Task: estimate the r²SCAN+rVV10 result for TlNdS2 [R-3m].
Answer: electron effective mass in the ab plane 0.60 m_e and electron effective mass along [001] 6.3 m_e

Task: estimate the r²SCAN+rVV10 result for K2HgPt(CN)6·2H2O [P2_1/c].
Answer: me* along b 0.28 m_e and electron effective mass along [001] 0.86 m_e

Task: estimate the r²SCAN+rVV10 result for MgSnF4 [C2].
Answer: me* along b 0.62 m_e and electron effective mass along [001] 1.4 m_e

Q: What does r²SCAN+rVV10 give for C13H17NO2Se [P-1]?
A: The effective electron mass at 23° to the [110] direction is 3.6 m_e, the effective mass mn* for electrons 7° away from the c axis is 6.6 m_e and the effective electron mass at 6° to the [1−10] direction is 9.5 m_e.

Q: What does r²SCAN+rVV10 give for C26H20N2O2S4 [P-1]?
A: The electron effective mass along [100] is 2.6 m_e and the effective mass mn* for electrons 14° away from the c axis is 14 m_e.

Task: estimate the r2SCAN result for Cs2Pb2Ti2O7 [P-3m1].
Answer: electron effective mass in the ab plane 0.74 m_e and electron effective mass along [001] 1.1 m_e

Q: What does r²SCAN+rVV10 give for ordered Mg0.2Cd0.8Te [I-4m2]?
A: The electron effective mass in the ab plane is 0.12 m_e and the electron effective mass along [001] is 0.13 m_e.

Q: What does r2SCAN give for AgSnO(AsO4) [C2/c]?
A: The me* along b is 0.29 m_e, the me* at 4° from the ab-plane normal is 0.32 m_e and the effective electron mass at 4° to the a direction is 0.37 m_e.